First-principles data

* InScCO (space group R-3m, rhombohedral): sX-LDA calculated min. direct gap 0.229 eV
* Sc2S2Te (space group Immm): M08-HX calculated min. direct gap 4.629 eV
* AlIn2Y2N5 (space group R-3m, rhombohedral): RS-DDH calculated min. direct gap 2.572 eV
* Ga4NAs2Sb (space group I-4, tetragonal): M05-2X (remark: doubtful) calculated min. direct gap 2.706 eV
* In3GaP3As (space group Pm): LDA calculated min. direct gap 0.433 eV
* Al5PSb4 (space group Imm2, orthorhombic): HSE06 calculated min. direct gap 1.403 eV
* Si5C (space group I-4m2, tetragonal), on the lattice of Ge5C: HSE06 (remark: doubtful) calculated min. direct gap 0.304 eV
* SnAg2GeBr6 (space group R3, rhombohedral): LDA calculated min. direct gap 2.313 eV